Calculated properties

| Crystal | System | Method | Remark | Core-level Ru 3d5/2 binding energy (from the Fermi level, calibrated to one measured line) [eV] | Core-level Ru 3d5/2 binding-energy shift (relative to the substrate's own line) [eV] | Initial-state part of the Ru 3d5/2 shift (relative to the substrate's own line) [eV] | Final-state (screening) part of the Ru 3d5/2 shift (relative to the substrate's own line) [eV] |
|---|---|---|---|---|---|---|---|
| bare Ru(0001) | surface Ru atom (bonded to 9 Ru, and to 2 C and Mg of the adsorbate; 0.1 Å above the adsorbate-free surface's top heavy atom; one of 2 alike) beside intact adsorbed MgCp2, coverage 0.99 per nm² | r²SCAN ΔSCF on r²SCAN+rVV10 geometries | its lab check passed, but had no case like this; partly dissociated, with a bond stretched by over 18% | 279.76 | -0.23 | -0.19 | -0.04 |